Simulation summary

Q: What does DFT (r2SCAN) give for Ga3AlP3Sb (Amm2, no. 38)?
A: The hole effective mass (harmonic mean over directions) is 0.186 m0.

Task: estimate the MACE-MPA-0 (machine-learned potential) result for ordered Si0.25Ge0.75O2 (P-4, no. 81) (remark: without LO-TO splitting).
Answer: top zone-centre optical mode 987 cm-1